ordered YSc0.5In0.5N2 (R3m)
functional: PET-OMAD-S (machine-learned potential)
remark: without LO-TO splitting
top zone-centre optical mode: 598 cm⁻¹

InGaNAs (Cm)
functional: PET-MAD-S 1.6 (machine-learned potential)
remark: without LO-TO splitting
top zone-centre optical mode: 574 cm⁻¹

NiAl2 (I4/mmm), -0.5% biaxial strain in the (001) plane
functional: DFT (PBEsol)
remark: without LO-TO splitting
top zone-centre optical mode: 451 cm⁻¹

ReSSe (R3m)
functional: DFT-LDA
remark: without LO-TO splitting
top zone-centre optical mode: 378 cm⁻¹